Computed values

the aqueous cleavage of the Ge-Ge bond of GeH-Ge at a corner of a ten-atom cage cut from germanium and capped with H, as on a (111) face (a cluster model of germanium) by water, 3 further explicit waters, in pure water, direct path with no adduct by ωB97M-V/SMD//B3LYP-D4 (remark: this method missed its lab check; no saddle was found, so a constrained structure stands in for it) → Gibbs energy of the first transition state relative to the separated reactants (Ge-O forms and Ge-Ge breaks, 25 °C) 162.0 kJ/mol
NbB2 (space group P6/mmm), Os migration by the vacancy mechanism, on Nb's site, paired with a vacancy of Nb by optB86b-vdW on r2SCAN geometries (remark: not checked against measurements) → solute-vacancy binding energy (positive if they attract) 0.06 eV